r²SCAN+rVV10 gives the reaction SiH3CH3(g) → SiH2CH3* + H* (dissociative adsorption) at the two atoms of one dimer (bare Si and bare Si) on bare Si(001)(2×1) in a four-dimer periodic model (1.18 nm² cell) a length of the new Si-Si bond in the product of 2.34 Å and a length of the new H-Si bond in the product of 1.49 Å.